{"formula": "amorphous InGaZnO4 of low density (5.24 g/cm³)", "case": "O atom (bonded to 2 In and 2 Zn; 3.94 Å from the defect) at an O vacancy (charge +2; the missing O was bonded to 1 In, 1 Ga and 1 Zn; nearest metals Ga at 2.1 Å, In at 2.4 Å, Zn at 2.4 Å, Zn at 2.8 Å and In at 3.2 Å)", "xc": "HSE06 on r2SCAN geometries", "remark": "such values missed their lab check; a learned potential made the glass; the sign means little, as η is near 1", "¹⁷O quadrupolar coupling constant C_Q [MHz]": 2.61}